Computed values

DFT (PBEsol) predicts that NiAs-type NbS (at a pressure of 2.5 GPa) has a N(E) within ~0.2 eV of EF of 0.652 states/eV per atom and an avg. Fermi velocity vF of 5.269 10⁵ m/s.

DFT (PBEsol) predicts that Y₃C (yttrium carbide) (No. 166) (at a pressure of 0.5 GPa) has a N(E) within ~0.2 eV of EF of 1.055 states/eV per atom and an avg. Fermi velocity vF of 1.956 10⁵ m/s.

DFT (PBEsol) gives LaYFe2CGe2 (Cm) (+0.5% uniaxial strain along [100]) a N(E) within ~0.2 eV of EF of 0.536 states/eV per atom, an elastic strain energy of 0.248 meV atom⁻¹ and a uniaxial stress (tension positive) of 1.058 GPa.

DFT (r2SCAN) predicts that intermetallic Sc₃Ru₂Zn₄ (No. 12) has a N(E) within ~0.2 eV of EF of 0.437 states/eV per atom, a VRH shear modulus G of 36.31 GPa, a Hill-averaged Young's modulus of 97.98 GPa, a Poisson's ratio νH in the Hill approximation of 0.349, a longitudinal wave velocity of the polycrystalline aggregate of 4.850 km/s and a polycrystalline shear wave velocity of 2.334 km/s.

DFT (PBEsol) predicts that A15 Cr₃Si (+3% biaxial strain in (001), no Poisson relaxation) has a N(E) within ~0.2 eV of EF of 0.746 states/eV per atom, an elastic strain energy of 35.84 meV atom⁻¹ and an average in-plane normal stress (+ tensile, − compressive) of 16.79 GPa.

WC gives intermetallic PdAuSn₂ (No. 164) (at a pressure of 2 GPa) a N(E) within ~0.2 eV of EF of 0.349 states/eV per atom and an avg. Fermi velocity vF of 9.451 10⁵ m/s.

BLYP predicts that intermetallic AuCu₅ (No. 189) has a N(E) within ~0.2 eV of EF of 0.305 states/eV per atom.

AM05 gives Sc5SeP4 (R-3m) a N(E) within ~0.2 eV of EF of 0.225 states/eV per atom.

WC predicts that intermetallic Nb₅Pb (No. 65) has a N(E) within ~0.2 eV of EF of 0.873 states/eV per atom.

DFT (r2SCAN) gives ε-Cu₃Sn (No. 59) (shear strain of +3% between the [010] and [100] directions) a N(E) within ~0.2 eV of EF of 0.257 states/eV per atom, an elastic strain energy of 2.586 meV atom⁻¹ and a σ_shear of 1.900 GPa.

r2SCAN+SOC predicts that La4PdAg3 (Pmm2) (+0.75% biaxial strain in the (001) plane) has a N(E) within ~0.2 eV of EF of 0.898 states/eV per atom.

DFT (LDA) gives intermetallic Ti₂Cu₃Ag₃ (No. 25) (biaxially strained by +2.4% in the (001) plane) a N(E) within ~0.2 eV of EF of 0.735 states/eV per atom.

AM05 gives intermetallic SrPtCuGa₂ (No. 129) (remark: doubtful) a N(E) within ~0.2 eV of EF of 0.501 states/eV per atom.

DFT (PBEsol) gives intermetallic AuGa (No. 11) a N(E) within ~0.2 eV of EF of 0.271 states/eV per atom.

DFT (r2SCAN) gives Lu2BiO2 (I4/mmm) (at 16 GPa) a N(E) within ~0.2 eV of EF of 0.103 states/eV per atom.

DFT (LDA) predicts that ZrPo (P63/mmc) (+1.5% uniaxial strain along [1-100]) has a N(E) within ~0.2 eV of EF of 0.400 states/eV per atom.

DFT (r2SCAN) predicts that intermetallic Nb₃WMo₃ (No. 42) (under uniaxial strain of -1.5% in the [010] direction) has a N(E) within ~0.2 eV of EF of 0.574 states/eV per atom, an elastic strain energy of 2.611 meV atom⁻¹ and a uniaxial stress (tension positive) of -3.479 GPa.

v2-sregTM predicts that Pt₇Ge (platinum germanide) (No. 225) has a N(E) within ~0.2 eV of EF of 1.089 states/eV per atom.

hybrid DFT (HSE06) predicts that Sc2TaC2 (C2/c) (-1% biaxial strain in the (001) plane) has a N(E) within ~0.2 eV of EF of 0.258 states/eV per atom, an elastic strain energy of 3.228 meV atom⁻¹ and an average in-plane normal stress (+ tensile, − compressive) of -3.655 GPa.

DFT (PBEsol) predicts that intermetallic CaCu₄In (No. 216) (biaxially strained by +3% in the (110) plane) has a N(E) within ~0.2 eV of EF of 0.467 states/eV per atom, an elastic strain energy of 13.52 meV atom⁻¹ and an average in-plane normal stress (+ tensile, − compressive) of 4.655 GPa.

DFT (LDA) predicts that ZnCd₃Te₄ (zinc cadmium telluride) (No. 221) has a N(E) within ~0.2 eV of EF of 0.551 states/eV per atom.

DFT (PBEsol) gives Cu₃SbTe₄ (No. 121) (biaxially strained by +1% in the (001) plane) a N(E) within ~0.2 eV of EF of 0.368 states/eV per atom, an elastic strain energy of 0.974 meV atom⁻¹ and an average in-plane normal stress (+ tensile, − compressive) of 0.601 GPa.

LAK predicts that Ti2V2C3 (R3m) (at 3 GPa) (remark: doubtful: the average over energy may be far from the value at the Fermi level itself, and can even change the other way) has a N(E) within ~0.2 eV of EF of 0.378 states/eV per atom.

DFT (PBEsol) predicts that intermetallic AgCu₃Zn₄ (No. 123) (under uniaxial strain of -1.5% in the [001] direction) has a N(E) within ~0.2 eV of EF of 0.240 states/eV per atom.